compound; space group; system; method; remark; result; observed
BaSrBiSbO6; #146; Pb at the Bi position, on 1 of 4 sublattice sites; r2SCAN; -; largest spin moment on one atom 0.172 μB; -
RbAmCO5; P63/mmc; -; HISS; -; largest spin moment on one atom 3.454 μB; -
β-BiFeO3; Pnma; (100) surface, 5.5 Å film; r2SCAN; "not the ground state; doubtful: the result may have an error that comes from the set-up or the analysis"; largest spin moment on one atom 3.859 μB; -
Pb2TaRuO6; #148; (11-20) surface plane, 8.5-Å-thick slab; r2SCAN; -; largest spin moment on one atom 0.693 μB; -
VSnO4; #65; -; PBEsol+U; -; largest spin moment on one atom 1.048 μB; -
BaOsFeO6; #149; (11-20) surface plane, 10.2-Å-thick slab; r2SCAN; -; largest spin moment on one atom 3.800 μB; -
CaMnF6; R-3; -; r2SCAN+rVV10; -; largest spin moment on one atom 2.567 μB; -
WVS4; #164; -; HSE06+D3(BJ); -; largest spin moment on one atom 1.151 μB; -
Co4PtNi4; I4/mmm; (110) surface, 10.6 Å film; r2SCAN; -; largest spin moment on one atom 2.162 μB; -
TiVO4; #11; (010) surface plane, 3.7-Å-thick slab; r2SCAN; -; largest spin moment on one atom 0.767 μB; -
double perovskite La2CoMnO6; #14; (010) surface plane, 8.1-Å-thick slab; HSE06; -; largest spin moment on one atom 2.808 μB; -
NpS; Pm-3m; -; HSE06; -; largest spin moment on one atom 3.989 μB; NpS (NaCl type, Fm-3m): ordered moment = 0.9 μB (for Np)
Ba2VO4; #139; -; PBEsol+U+SOC; -; "largest spin moment on one atom 0.989 μB; largest orbital moment on one atom, in size 0.028 μB"; -
TlMnSbI6; P312; (11-20) surface, 15.0 Å film; PBEsol; -; largest spin moment on one atom 4.425 μB; -
Ga2GeO5; #58; Nb at the Ge position, on 1 of 4 sublattice sites; r2SCAN; doubtful: differences from other cells or methods may come from unequal k-meshes, smearings or other settings; largest spin moment on one atom 0.463 μB; -
ZnSiO3; Ibam; Mo substituting for Si, 1 in 8; r2SCAN; doubtful; largest spin moment on one atom 1.037 μB; -